At the WC level, Ca3LaSe4 in Cmmm shows a density of states N(E) averaged over approximately E_F ± 0.2 eV of 0.280 states/eV per atom.

At the DFT-LDA level, Cd2PtSn in Cmc21 shows a density of states N(E) averaged over approximately E_F ± 0.2 eV of 0.361 states/eV per atom.

At the r2SCAN meta-GGA level, La4Ag2PbGa in R-3m (under uniaxial strain of +2.4% in the [11-20] direction) shows a density of states N(E) averaged over approximately E_F ± 0.2 eV of 0.964 states/eV per atom, a ΔE vs. the undeformed cell of 1.821 meV/atom and a longitudinal stress in uniaxial tension (+) or compression (−) of 0.918 GPa.

According to DFT (PBEsol), MoWCo4Ni2 in Cmmm (-1.2% biaxial strain parallel to (010)) has a density of states N(E) averaged over approximately E_F ± 0.2 eV of 1.188 states/eV per atom, a ΔE vs. the undeformed cell of 3.965 meV/atom and an average of the two in-plane principal stresses (tension taken as positive) of -4.817 GPa.